Within r2SCAN+rVV10, the potassium lithium gadolinium chloride K2LiGdCl6 (#225) is found to have a V_zz at the K nucleus of 0.00 ×10²¹ V/m², a V_zz at the Li nucleus of 0.00 ×10²¹ V/m², a V_zz at the Gd nucleus of 0.00 ×10²¹ V/m², a V_zz at the Cl nucleus of 2.64 ×10²¹ V/m², a chlorine electric field gradient (EFG) asymmetry parameter of 0.00 and an abs(C_Q) for Cl of 5.22 MHz.
the iron zirconium bromide FeZrBr6 (#15) was studied in r2SCAN+U+rVV10, where its minimum zirconium–bromine bond distance d_min equals 2.61 angstrom and its minimum iron–bromine bond distance d_min equals 2.63 angstrom.
C12H20O4 (#4) was studied in HSE06, where its calculated E_gap equals 6.58 eV.
Within r2SCAN+rVV10 shifted to the HSE06 gap, the sodium yttrium gallium chloride Na2YGaCl6 (#146) is found to have a real part of the refractive index at 589 nm with the electric field perpendicular to c of 1.81 and a refractive index at 589 nm for light polarized along c of 1.80.